{"compound": "amorphous form of Ga2O3", "system": "O atom (neighbours Ga at 1.78 Å (which has 3 O), Ga at 1.92 Å (5 O), Ga at 1.94 Å (5 O); 3.02 Å from the defect) at an O vacancy holding one H (charge 0; as H on metal; the missing O was bonded to 3 Ga; nearest metals Ga at 1.1 Å, Ga at 1.8 Å, Ga at 3.0 Å, Ga at 3.5 Å and Ga at 3.7 Å)", "method": "HSE06 on r²SCAN geometries", "remark": "a learned potential made the glass; this form is never the stable one in HSE06", "net s spin on the atom (in its PAW sphere) [electrons]": 0.005, "net p spin on the atom (in its PAW sphere) [electrons]": 0.064}
{"compound": "gas-phase reaction SiF3(SMe) → SiF3 + SMe", "method": "a collision-limit estimate on CCSD(T)//PBE0-D3(BJ)", "remark": "not checked against measurements", "log10 of an upper bound on the high-pressure rate constant in s⁻¹ (200 °C)": -24.3, "log10 of an upper bound on the high-pressure rate constant in s⁻¹ (300 °C)": -16.8, "log10 of an upper bound on the high-pressure rate constant in s⁻¹ (400 °C)": -11.6}
{"compound": "bare, unpassivated (0001) surface of the α polymorph of Al2O3", "system": "surface Al atom (bonded to 3 O, and to Cl of the adsorbate; 0.4 Å above the adsorbate-free surface's top heavy atom; one of 2 alike) beside the adsorbed product of the step HfCl3* → HfCl2* + Cl* (earlier: HfCl4 dissociates at its bond to Cl), surface concentration Γ = 0.73 nm⁻²", "method": "HSE06 ΔSCF on r²SCAN+rVV10 geometries", "remark": "its lab check passed, but had no case like this; its calibration, in a metal, may not carry over; the product may have lower forms", "core-level Al 2p3/2 binding energy (from the vacuum level of the adsorbate-free surface, calibrated to one measured line) [eV]": 79.06}
{"compound": "anatase polymorph of TiO2 with 1 Sc and 1 Sb incorporated substitutionally at Ti sites for every 8 formula units", "system": "fully optimized lattice, most stable atomic arrangement found", "method": "DFT-LDA", "remark": "the same calculation in r2SCAN+rVV10 missed its lab check; these methods wrongly put other TiO2 phases below rutile", "energy relative to the rutile phase [meV per formula unit]": 12.2}
{"compound": "zincblende aluminum arsenide", "system": "La_Al, charge-neutral", "method": "HSE06 hybrid DFT", "remark": "its small supercell probably lowers the symmetry; from a small supercell, whose images affect the defect strongly", "on-site force constant of La (in any direction) [eV/Å²]": 9.3}
{"compound": "the reaction cyclo[C(CH2CH3)CH2CH2CH2CH2]* → cyclo[C(CH2CH3)CH2CH2CH2CH]* + H* on Ni/Si-terminated NiSi(010) (axes b < a < c)", "method": "rev-vdW-DF2", "remark": "not checked against measurements", "reaction energy (each species adsorbed separately) [eV]": -0.60}
{"compound": "reaction MoOCl4(g) + 6 Si2Cl6(g) + H2(g) → MoSi2(s) + 10 SiCl4(g) + H2O(g)", "method": "CCSD(T) with measured sublimation enthalpies and rev-vdW-DF2's formation energy of the solid", "reaction enthalpy at 298 K [eV]": -6.64}
{"compound": "amorphous indium gallium zinc oxide with an atomic ratio of In:Ga:Zn = 4:1:1", "system": "O atom (neighbours In at 2.06 Å (which has 5 O), In at 2.07 Å (6 O), In at 2.13 Å (6 O)), sample 1, generated by quenching, no defect introduced, smeared by 1 eV, energy axis anchored to the peak position measured for ZnO", "method": "r²SCAN with half a core hole", "remark": "such values missed their lab check; a learned potential made the glass", "onset of the O K-edge absorption (where the cross-section reaches 0.25 Mb) [eV]": 531.16, "centroid of the O K-edge absorption (over 528 to 548 eV) [eV]": 538.38, "peak energy of the O K-edge absorption (1st of 3 peaks) [eV]": 533.5, "peak energy of the O K-edge absorption (2nd of 3 peaks) [eV]": 537.8, "peak energy of the O K-edge absorption (3rd of 3 peaks) [eV]": 540.4}
{"compound": "wurtzite aluminum nitride", "space_group": "P6_3mc", "system": "Br_N, q = +2, defect density 1×10²⁰ cm⁻³, without phonon-carrier scattering, orientational average", "method": "HSE06 (partly with r²SCAN force constants) + T-matrix and Boltzmann transport", "remark": "the same calculation in r2SCAN missed its lab check on dopants that give free carriers; the defect's scattering is probably a little low", "lattice thermal conductivity at 300 K (free paths limited by boundaries to 20 nm) [W/(m K)]": 25.9, "lattice thermal conductivity at 300 K (free paths limited by boundaries to 100 nm) [W/(m K)]": 48.7, "lattice thermal conductivity at 300 K (free paths limited by boundaries to 1000 nm) [W/(m K)]": 75.2}
{"compound": "Cu", "space_group": "Fm-3m", "system": "intrinsic stacking fault on (111), in a short supercell", "method": "PBEsol on r²SCAN geometries", "remark": "the same calculation in r2SCAN missed its lab check on alloys", "fault energy [mJ/m²]": 46.1}
{"compound": "gaseous InHF", "system": "name: fluorohydridoindium", "method": "ωB97M-V//ωB97X-D3(BJ)", "In 5s share of the orbital emptied by vertical ionization [%]": 35, "In 5p share of the orbital emptied by vertical ionization [%]": 31, "H 1s share of the orbital emptied by vertical ionization [%]": 19, "F 2p share of the orbital emptied by vertical ionization [%]": 8, "share of the orbital emptied by vertical ionization that lies outside the free atoms' occupied shells [%]": 7, "root-mean-square radius of the orbital emptied by vertical ionization [Å]": 1.8}
{"compound": "low-density a-InGaZnO4 (ρ = 5.24 g/cm³)", "system": "Zn atom (with a share of the trapped electrons; neighbours O at 1.91 and 1.97 Å; nearest metal In at 2.63 Å; 1.79 Å from the defect) at an O vacancy (charge 0; the missing O was bonded to 1 In and 3 Zn; nearest metals Zn at 1.8 Å, In at 1.9 Å, Zn at 2.3 Å and Zn at 2.7 Å)", "method": "r2SCAN meta-GGA", "remark": "not checked against measurements; a learned potential made the glass; with the core hole its sign may differ", "initial-state Zn 1s binding-energy shift (relative to its element's mean in the defect-free film) [eV]": 0.98, "initial-state Zn 1s binding-energy shift (relative to the same atom without the defect) [eV]": 0.53}
{"compound": "amorphous TiO2 with 4.1 OH per nm²", "system": "tricarbonyl(trimethylenemethane)ruthenium adsorbed on a full inhibitor layer of ethanol (bound by EtOH + OH* → C2H5O* + H2O; 4.1 per nm²), less one molecule per cell,, 1.46 nm² cell", "method": "transition-state theory on ωB97M-V//r²SCAN+rVV10", "remark": "not checked against measurements; one patch of a glass that a learned potential made; with estimated vibrations", "Arrhenius activation energy of molecular desorption (250 °C) [eV]": 0.59, "log10 of the rate constant of molecular desorption in s⁻¹ (150 °C)": 10.5, "log10 of the rate constant of molecular desorption in s⁻¹ (250 °C)": 11.8, "log10 of the rate constant of molecular desorption in s⁻¹ (350 °C)": 12.7}
{"compound": "HI adsorbed on TiN(111), with a full layer of NH in the places of the next N", "system": "coverage 1.08 per nm², reacted: split into I (unbound) and H (on N), 1 I-H bond opened", "method": "r²SCAN+rVV10", "remark": "not checked against measurements; an idealized termination; other products may be lower", "reactive adsorption energy from the gas (negative if exothermic) [eV]": -1.16}
{"compound": "gas-phase reaction GeCl4(PMe3) → GeCl4 + PMe3", "method": "ωB97M-V//PBE0-D3(BJ)", "remark": "not checked against measurements", "bond dissociation enthalpy at 298 K [kJ/mol]": 31.0, "Gibbs energy of reaction at 298 K and 1 bar [kJ/mol]": -16, "Gibbs energy of reaction at 500 K and 1 bar [kJ/mol]": -50, "Gibbs energy of reaction at 700 K and 1 bar [kJ/mol]": -84}
{"compound": "2H-molybdenum ditelluride", "system": "Al_Mo", "method": "HSE06 hybrid DFT", "remark": "not checked against measurements", "transition level above valence band (0/-1) [eV]": 0.42, "transition level below conduction band (0/-1) [eV]": 0.79, "transition level above valence band (-1/-2) [eV]": 0.87, "transition level below conduction band (-1/-2) [eV]": 0.34}